Cs2Ca2SbBi (P4mm, No. 99) / SCAN / effective mass of electrons: 0.21 m0
ZnMg3SeTeS2 (Pmm2) / PBEsol / effective mass of electrons: 0.21 m0
BaPdO3 (C2/m, No. 12) / PBEsol (remark: doubtful) / effective mass of electrons: 1.07 m0
LaSc2H3At6 (Cm) / BEEF-vdW (remark: doubtful) / effective mass of electrons: 1.38 m0